We ran LDA+U on AgO₂Y in P6₃/mmc, #194 and found that its lowest zone-center optical phonon frequency (negative if imaginary) is 29.90 cm⁻¹, its mean electronic dielectric constant ε∞ is 5.205, its zero-frequency electronic refractive index (directional average) is 2.281 and its birefringence (ne − no) is -0.095.